Computed values

crystal; symmetry; functional; mean interband ε2 from 800 to 2500 nm
Ba1 Ca2 Mg9; R-3m; r2SCAN meta-GGA; 44
Cr1 Ti1 V1; I4mm; r2SCAN meta-GGA; 32
ordered Ta2.5Nb0.5C2; C2/m; r2SCAN meta-GGA; 34
Au1 C2 Ga1 Sc4; P-6m2; r2SCAN meta-GGA; 23
Ag1 Os1 Th2; P21/m; r2SCAN meta-GGA; 39
YScAu2Ga2; P-3m1; r2SCAN meta-GGA; 27
Cu3 Eu1 Ni2; P6/mmm; r2SCAN meta-GGA; 44
Hf3MoZn2; Cmmm; r2SCAN meta-GGA; 33